DFT results

| formula | symmetry | theory | remark | ω<sub>max</sub>(Γ) [cm^-1] |
|---|---|---|---|---|
| Mg<sub>4</sub>La<sub>4</sub>Li<sub>3</sub>CdIn<sub>4</sub> | P-43m | PBEsol | without LO-TO splitting | 270 |